First-principles data

Within DFT-r2SCAN, layered LiRhO₂ [#166] is found to have a C33 of 172.0 GPa, a C44 of 40.50 GPa, a VRH Poisson's ratio of 0.314, a longitudinal sound speed in the polycrystalline material of 5.807 km s⁻¹, a polycrystalline shear wave velocity of 3.023 km s⁻¹ and a Debye temperature ΘD from the average sound velocity of 477.2 K. tetragonal SiC₃ [#115] was studied in DFT-PBE, where its C33 equals 661.7 GPa, its C44 equals 301.0 GPa, its VRH Poisson's ratio equals 0.141, its empirically predicted hardness HV equals 39.27 GPa, its longitudinal sound speed in the polycrystalline material equals 13.74 km s⁻¹ and its polycrystalline shear wave velocity equals 8.883 km s⁻¹.